## ordered TaAs0.4P0.6 [P-6m2], substitutional Si impurity at the As site, 1 of 6 replaced
r²SCAN+SOC results
remark: doubtful: it includes the strain energy of another functional's geometry
substitution energy: 1.14 eV